DFT results

At the DFT (PBE) level, V6SnSb (Pm-3) (+2% biaxial strain in the (110) plane) shows a crystallographic density D_x of 7.347 g cm⁻³, a ⟨d_NN⟩ of 2.526 Å, a minimum distance from V to its nearest neighbors of 2.392 Å, a longest center-to-vertex distance in the V coordination polyhedron of 3.111 Å and a strain perpendicular to the (110) plane of -2.057 %. According to DFT (PBE), LaInSTe (R3m) has a V/N of 33 Å³/atom. According to r2SCAN+rVV10, MoAs (P63/mmc) (remark: doubtful: it includes the strain energy of another functional's geometry) has a ΔH_f of -0.2 eV per atom. According to DFT (LDA), an atomically thin sheet of MnFeSSe (+2.4% uniaxial strain in its plane, at right angles to a shortest lattice vector, other dimensions held) (remark: doubtful) has an average DOS within approximately ±0.2 eV of the Fermi level of 0.693 states/eV per atom, a spin polarization P close to the Fermi level of -21.87 % and a max. atomic spin moment m_s of 2.243 μ_B. According to DFT (PBE), Hg4CBr4 (I4/mmm) (on the lattice of Cd4CBr4) has a ⟨d_NN⟩ of 2.696 Å and a Hg-site bond distance averaged over the first neighbor shell of 2.455 Å. According to DFT (LDA), ordered InAs0.5Sb0.5 (P3m1) has a V/N of 30 Å³/atom. At the DFT (LDA) level, Ca2TiSnO6 (P4/mmm) shows a crystallographic density D_x of 4.791 g cm⁻³, a ⟨d_NN⟩ of 2.088 Å, a lattice constant a of 5.510 Å, a unit cell dimension c of 3.913 Å and a mean Ca-site bond distance (CN = 12) of 2.759 Å. At the DFT (LDA) level, TaW3Se5Te3 (Pm) shows a V/N of 22 Å³/atom. According to PET-OMat-S (machine-learned potential), GaAl2N2As (P3m1) (remark: without LO-TO splitting) has a highest phonon wavenumber at q = 0 (without LO–TO splitting) of 680 cm^-1. At the PET-OMat-S (machine-learned potential) level, SbGaAs2 (P3m1) (remark: doubtful: it includes the strain energy of another functional's geometry) shows a ΔH_f of 0.0 eV per atom. According to PET-MAD-S 1.6 (machine-learned potential), SiS2 (P42/nmc) (remark: doubtful: it includes the strain energy of another functional's geometry) has an energy relative to the I-42d phase of 39.21 meV/atom. At the HSE06@PBE level, SrPbF4 (R-3m) shows a calculated band-gap energy of 6.0 eV. At the DFT (PBEsol) level, ordered Sn0.25Si0.75C (P-43m) (-3.6% uniaxial strain along [111], other dimensions held) shows a calculated min. direct gap of 1.628 eV. According to PBE+U, Ag5VF8 (C2) has a ΔH_f of -1.8 eV per atom. According to PBE0@PBE, ordered Ga0.5Al0.5As (P3m1) has a calculated min. direct gap of 2.075 eV. At the TPSS level, beta-Sn (I41/amd) shows a calculated band-gap energy of 0.0 eV. In experiments on Sn (I41/amd), the band gap is 0 eV (a metal, no gap). At the DFT (LDA) level, bcc Co shows a magnetic moment of 1.6 μB per atom. Experimentally, it has a saturation moment per atom of 1.41 μB (bcc). According to GW (G0W0@PBE), w-BN (+3% uniaxial strain along [0001], other dimensions held) has a calculated band-gap energy of 6.8 eV. Measurements on unstrained BN (h-BN, P63/mmc) find a band gap of 5.9 eV (approximate). According to SevenNet-l3i5 (machine-learned potential), InGaS3 (C2/m) has a minimum optical phonon frequency ω_min at the Γ point (imaginary modes negative) of -57.09 cm^-1. At the PET-OMat-S (machine-learned potential) level, Ni4ZnAl3 (P4/mmm) (remark: without LO-TO splitting) shows a highest phonon wavenumber at q = 0 (without LO–TO splitting) of 357 cm^-1. According to DFT (PBEsol), Cd2SSe (P4/mmm) has a minimum optical phonon frequency ω_min at the Γ point (imaginary modes negative) of 38.85 cm^-1. According to MACE-MPA-0 (machine-learned potential), PbSc2B2O7 (R32) has a Hill shear modulus of 17.00 GPa, an aggregate Young's modulus Y (VRH) of 47.23 GPa, an elastic constant C11 of 96.35 GPa, an elastic constant C12 of 49.52 GPa, an elastic constant C13 of 53.75 GPa and an elastic constant C33 of 148.1 GPa. According to WC, LaCuGe (P63/mmc) (remark: doubtful) has an average DOS within approximately ±0.2 eV of the Fermi level of 0.252 states/eV per atom. At the DFT (PBE) level, InGa2SbAs2 (P3m1) shows a ΔH_f of -0.2 eV per atom.